DFT results

Task: estimate the vdW-DF-C09 result for a Ge atom occupying a Sc lattice site (Ge_{Sc}) in InScGa₂O₆ [R3] (substitution level 1/4) (remark: doubtful: it includes the strain energy of another functional's geometry).
Answer: energy of substitution 6.8 eV

Task: estimate the PET-OMat-S (machine-learned potential) result for a Mg atom occupying a Ga lattice site (Mg_{Ga}) in In₃GaN₄ [Pm] (substitution level 1/4).
Answer: energy of substitution 0.0 eV

Task: estimate the optB88-vdW result for a Si atom occupying an As lattice site (Si_{As}) (site 1 of 3) in Ga₃AlAs₃Sb [Pmm2] (substitution level 1/12) (remark: doubtful: it includes the strain energy of another functional's geometry).
Answer: energy of substitution 1.3 eV

Task: estimate the DFT (PBEsol) result for a S atom occupying a N lattice site (S_{N}) in TaMoN₂ [P-3m1] (substitution level 1/18).
Answer: energy of substitution 2.1 eV

Q: What does DFT (PBEsol) give for a Mn atom occupying a Co lattice site (Mn_{Co}) in Fe₅Co₃ [Im-3m] (substitution level 1/12)?
A: The energy of substitution is 0.6 eV.

Q: What does DFT (PBE) give for Ag substituting for Cu in AuCuSb2 [P-3m1] (1 in 9) (remark: doubtful: it includes the strain energy of another functional's geometry)?
A: The energy of substitution is 0.3 eV.

Task: estimate the PBEsol+D3(BJ) result for a Ge atom occupying a Sb lattice site (Ge_{Sb}) (site 6 of 6) in In₂Ga₃AlSb₆ [P3m1] (substitution level 1/18) (remark: doubtful: it includes the strain energy of another functional's geometry).
Answer: energy of substitution 0.5 eV

Q: What does DFT (PBEsol) give for Mg substituting for Bi in LaBiAl2O6 [R32] (1 in 4)?
A: The energy of substitution is -0.9 eV.

Q: What does DFT (PBEsol) give for a Ga atom occupying a Ge lattice site (Ga_{Ge}) in GeSb₂Te₄ [R-3m] (substitution level 1/4)?
A: The energy of substitution is -0.3 eV.

Task: estimate the DFT (PBEsol) result for a Fe atom occupying a Mn lattice site (Fe_{Mn}) in MnTe [P-3m1] ((0001)-oriented, in-plane biaxial strain of -3%, 1 of 18 sites doped) (remark: doubtful: it includes the strain energy of another functional's geometry).
Answer: energy of substitution 0.8 eV

Task: estimate the DFT (PBEsol) result for In substituting for Si in Co3NiSi8 [Pm-3m] (1 in 16) (remark: doubtful: it includes the strain energy of another functional's geometry).
Answer: energy of substitution 2.0 eV

Task: estimate the MACE-MPA-0 (machine-learned potential) result for a Re atom occupying a W lattice site (Re_{W}) in ZrWS₃Se [P3m1] (substitution level 1/4) (remark: doubtful: it includes the strain energy of another functional's geometry).
Answer: energy of substitution 1.0 eV

Task: estimate the MACE-MPA-0 (machine-learned potential) result for an Al atom occupying a Si lattice site (Al_{Si}) in GeSiN₂O [P2₁] (substitution level 1/6).
Answer: energy of substitution 0.3 eV

Task: estimate the DFT (PBEsol) result for an Y atom occupying a Mg lattice site (Y_{Mg}) (site 1 of 2) in MgZnO₂ [Cm] (substitution level 1/9).
Answer: energy of substitution -0.6 eV

Q: What does DFT (r2SCAN) give for Sn substituting for Sb (next to 1 Al and 3 Ga) in InGa2Al2Sb5 [R3m] (1 in 20)?
A: The energy of substitution is 0.9 eV.

Q: What does DFT-LDA give for a Fe atom occupying a Pt lattice site (Fe_{Pt}) in RhPtO₄ [Cmmm] (substitution level 1/4) (remark: doubtful: it includes the strain energy of another functional's geometry)?
A: The energy of substitution is -2.5 eV.

Q: What does DFT (r2SCAN) give for a B atom occupying a C lattice site (B_{C}) (next to 1 Nb and 3 Si) in NbSi₂C₃ [P3m1] (substitution level 1/12)?
A: The energy of substitution is 1.1 eV.

Task: estimate the SevenNet-l3i5 (machine-learned potential) result for a Ta atom occupying a Zr lattice site (Ta_{Zr}) in Hf₂ZrC₃ [P-3m1] (substitution level 1/4).
Answer: energy of substitution 0.2 eV

Task: estimate the DFT-LDA result for a Zn atom occupying a Cu lattice site (Zn_{Cu}) (site 2 of 3) in RuCu₃Al₈ [C222] (substitution level 1/9).
Answer: energy of substitution 0.5 eV

Task: estimate the DFT (PBE) result for a Se atom occupying a N lattice site (Se_{N}) (next to 2 In and 4 Sc) in Sc₄InN₅ [C2/m] (substitution level 1/15).
Answer: energy of substitution 2.5 eV

Task: estimate the PET-MAD-S 1.6 (machine-learned potential) result for a Zn atom occupying a Mg lattice site (Zn_{Mg}) in MgHf₂N₃I [P4/mmm] (substitution level 1/4).
Answer: energy of substitution 2.2 eV

Task: estimate the DFT-LDA result for a P atom occupying a S lattice site (P_{S}) (site 4 of 7) in W₄S₇Se [Cm] (substitution level 1/14) (remark: doubtful: it includes the strain energy of another functional's geometry).
Answer: energy of substitution 1.8 eV

Q: What does DFT (PBEsol) give for a Mn atom occupying a Ti lattice site (Mn_{Ti}) (site 1 of 3) in WTi₃Si₄ [Pmm2] (substitution level 1/12)?
A: The energy of substitution is 0.6 eV.

Q: What does PET-MAD-S 1.6 (machine-learned potential) give for Ca substituting for La in LaB6 [Pm-3m] (1 in 8)?
A: The energy of substitution is 0.7 eV.